compound, symmetry, method, volume [Å³ per atom]
Pb₂TeS, "R3̄m, No. 166", DFT (PBEsol), 29